Computed values

LaGa4Ge2(021) in C2 | DFT-r2SCAN | surface energy per unit area: 0.56 J m-2
Ni2CrTh4N7(110) in Immm | r2SCAN+rVV10 | surface energy per unit area: 1.74 J m-2
GeMoO4(101) in P21212 | r2SCAN+U | surface energy per unit area: 0.98 J m-2
Cs2CdSe2(010) in Ibam | r2SCAN+rVV10 | surface energy per unit area: 0.21 J m-2
TbYSb2(001) in P4/mmm | r2SCAN+rVV10 | surface energy per unit area: 0.76 J m-2
KScO2(10-11) in R-3m | DFT-r2SCAN | surface energy per unit area: 0.86 J m-2
SmN in Fm-3m, (100) surface | DFT-r2SCAN | surface energy per unit area: 0.97 J m-2
CaSiTeO6 in P6322, (0001) surface | DFT-r2SCAN | surface energy per unit area: 1.14 J m-2
Ba2Cu5Si2 in C2/m, (10-1) surface | DFT-r2SCAN | surface energy per unit area: 0.92 J m-2
Nb7C6(02-21) in R-3 | DFT-r2SCAN | surface energy per unit area: 2.46 J m-2
CaZnO2 in Pnma, (102) surface | DFT-r2SCAN | surface energy per unit area: 1.20 J m-2
LaPt4Hg(331) in F-43m | DFT-r2SCAN | surface energy per unit area: 1.48 J m-2
Zn15PtHf16O48 in P1, (011) surface | DFT-r2SCAN (remark: may be polar) | surface energy per unit area: 1.50 J m-2
Ga3AlSbAs3(11-21) in P3m1 | r2SCAN+rVV10 | surface energy per unit area: 0.76 J m-2
In3W2Se7(0001) in P-6 | r2SCAN+rVV10 | surface energy per unit area: 0.13 J m-2
LiAlC(110) in F-43m | r2SCAN+rVV10 | surface energy per unit area: 1.77 J m-2